Computed values

Task: estimate the r²SCAN result for Hf migration by the interstitial mechanism in BN [F-43m] (zinc-blende, charge +4).
Answer: energy barrier for three-dimensional migration 4.16 eV

Q: What does HSE give for copper hopping between interstitial positions in alumina (θ-phase, +1 charge state) (remark: this method missed its lab check)?
A: The E_m along [0 1 0] is 0.03 eV.

Q: What does HSE give for vacancy-assisted diffusion of substitutional indium on gallium sites in cubic gallium phosphide [F-43m] (zinc-blende, -3 charge state) (remark: The r2SCAN search in 216 sites also met a path whose top is at only about 2.1 eV)?
A: The energy barrier for three-dimensional migration is 2.32 eV and the highest transition-state energy among solute hops is 1.70 eV.

Q: What does RPA+ on HSE06's orbitals give for boron hopping between interstitial positions in IGZO (ordered crystalline, +3 charge state) (remark: this method missed its lab check)?
A: The E_m along [0 1 0] is 1.35 eV.